DFT results

[r²SCAN] Heusler SnFeCo2(110) surface: work function = 4.62 eV